First-principles data

crystal  symmetry  system  theory  remark  result
tetragonal CoNiAl2  No. 123  gold-on-nickel substitution, 12.5% Au  PBE  -  density of states within about 0.4 eV of the Fermi level 0.462 states/eV per atom; spin polarisation near the Fermi level 7.67 %; net spin moment of the cell 4.971 μB; largest spin moment on one atom 0.636 μB
MoO3  Pm-3m  Ta substituting for Mo, 1 in 8  optB88-vdW  doubtful  density of states within about 0.4 eV of the Fermi level 0.233 states/eV per atom
monoclinic Al2Fe2Co  No. 12  -  PBE  -  density of states within about 0.4 eV of the Fermi level 0.719 states/eV per atom; spin polarisation near the Fermi level -36.26 %; largest spin moment on one atom 2.240 μB
rhombohedral RuNi  No. 166  platinum-on-nickel substitution, under -0.8% of biaxial strain in the (0001) plane ({111} on the underlying cubic axes), 12.5% Pt  LDA  -  density of states within about 0.4 eV of the Fermi level 1.298 states/eV per atom
cubic Laves phase DyAl2  -  -  r2SCAN  doubtful  density of states within about 0.4 eV of the Fermi level 2.349 states/eV per atom; spin polarisation near the Fermi level -79.64 %
Ti2Ag  I4/mmm  -  r2SCAN  -  density of states within about 0.4 eV of the Fermi level 0.678 states/eV per atom
trigonal Ge5Si2C  No. 156  under -0.5% of biaxial strain in the (0001) plane (on the ordered crystal's own axes)  GFN1-xTB (tight binding)  -  density of states within about 0.4 eV of the Fermi level 0.152 states/eV per atom
TiAl3  Cmmm  -  PBEsol  -  density of states within about 0.4 eV of the Fermi level 0.575 states/eV per atom
Mo2GaC MAX phase  P63/mmc  under +1.2% of biaxial strain in the (0001) plane (on the ordered crystal's own axes)  LDA (VWN)  -  density of states within about 0.4 eV of the Fermi level 0.584 states/eV per atom
Sc4COCl4  -  neutral carbon-on-chlorine antisite (site 1 of 2) in a sheet, 20-atom cell  PBEsol  doubtful  density of states within about 0.4 eV of the Fermi level 0.181 states/eV per atom
Ge7C  Cm  Al substituting for Ge (site 6 of 7), 3.57% Al  PBEsol  -  density of states within about 0.4 eV of the Fermi level 0.126 states/eV per atom
hexagonal TaW2N3  No. 187  sulfur-on-nitrogen substitution (next to 6 W), 1 in 12  PBE  -  density of states within about 0.4 eV of the Fermi level 0.410 states/eV per atom
Cu3Au-type HfIr3  -  neutral hafnium vacancy, 32-atom cell  r2SCAN  -  density of states within about 0.4 eV of the Fermi level 0.831 states/eV per atom
trigonal ordered Hf0.5Ti0.5Se2  No. 164  neutral hafnium self-interstitial, 24-atom cell  rVV10  -  density of states within about 0.4 eV of the Fermi level 0.420 states/eV per atom
Rh2Co2NiPtAl6  Imm2  -  WC  -  density of states within about 0.4 eV of the Fermi level 0.479 states/eV per atom; spin polarisation near the Fermi level 3.71 %; largest spin moment on one atom 0.686 μB
trigonal TiVS4  No. 164  under -2.4% of biaxial strain in the (0001) plane  LDA  -  density of states within about 0.4 eV of the Fermi level 0.465 states/eV per atom
Ti4Ge3Si5  C2  Sb substituting for Si (next to 3 Ge, 2 Si and 5 Ti), 20% Sb  r2SCAN  -  density of states within about 0.4 eV of the Fermi level 0.312 states/eV per atom
Ti2W2AlC3  P3m1  Ge substituting for Al (next to 6 Al and 6 Ti), 16.7% Ge  PBEsol  -  density of states within about 0.4 eV of the Fermi level 0.307 states/eV per atom
WN  P63/mmc  Ta substituting for W (site 2 of 2), 1 in 16  optB88-vdW  -  density of states within about 0.4 eV of the Fermi level 0.342 states/eV per atom
monoclinic HfTa4C5  No. 12  neutral oxygen interstitial, 30-atom cell  PBEsol  -  density of states within about 0.4 eV of the Fermi level 0.271 states/eV per atom
Cu2Zn  I4/mmm  neutral O interstitial, 27-atom cell  PBEsol  -  density of states within about 0.4 eV of the Fermi level 0.266 states/eV per atom
hexagonal TaWS4  No. 187  antimony-on-tungsten substitution, 1 in 4  PBE+D3(BJ)  doubtful  density of states within about 0.4 eV of the Fermi level 0.444 states/eV per atom
tetragonal ordered Hf0.75Ti0.25N  No. 139  neutral hafnium vacancy (site 1 of 2), 32-atom cell  SCAN  -  density of states within about 0.4 eV of the Fermi level 0.304 states/eV per atom
hexagonal ordered W0.5Mo0.5N  No. 187  neutral tungsten-on-molybdenum antisite, 36-atom cell  PBEsol  -  density of states within about 0.4 eV of the Fermi level 0.526 states/eV per atom
monoclinic ordered WVS2.5Te1.5  No. 8  neutral vanadium vacancy (site 2 of 2), 24-atom cell  PBEsol  -  density of states within about 0.4 eV of the Fermi level 0.515 states/eV per atom
GaSbTe3  -  sheet  PBEsol  -  density of states within about 0.4 eV of the Fermi level 0.309 states/eV per atom
monoclinic TaW2Si6  No. 12  -  rev-vdW-DF2  -  density of states within about 0.4 eV of the Fermi level 0.220 states/eV per atom
ScMn2 Laves phase  -  -  PBEsol  -  density of states within about 0.4 eV of the Fermi level 1.161 states/eV per atom
LaYTe6  -  neutral Te vacancy (next to 4 Te and 2 Y) in a sheet, 32-atom cell  AM05  -  density of states within about 0.4 eV of the Fermi level 0.251 states/eV per atom
hcp Pt  No. 194  (10-10) facet, 12.0 Å film  PBE  -  density of states within about 0.4 eV of the Fermi level 1.272 states/eV per atom
tetragonal Pt3Al  No. 127  -  revPBE  -  density of states within about 0.4 eV of the Fermi level 0.543 states/eV per atom
trigonal LiAu2  No. 164  neutral gold vacancy, under +1.2% of biaxial strain in the (0001) plane ({111} on the underlying cubic axes), 27-atom cell  PBEsol  doubtful  density of states within about 0.4 eV of the Fermi level 0.234 states/eV per atom